Simulation summary

At the DFT-r2SCAN level, tetragonal WRu5Si4 [P4/mmm] shows a shear modulus of 126 GPa, a Young's modulus of 331 GPa, a Poisson ratio of 0.31, a density of 10.4 g/cm³, a hydrostatic bulk modulus of 293 GPa and a universal anisotropy index of 0.57.